Calculated properties

GGA-PBE run on Hf3ZrO8 (P21) (remark: doubtful: it includes the strain energy of another functional's geometry) finished: E_mix (ref. HfO2 and ZrO2, both Pbca) = -0.457 meV atom⁻¹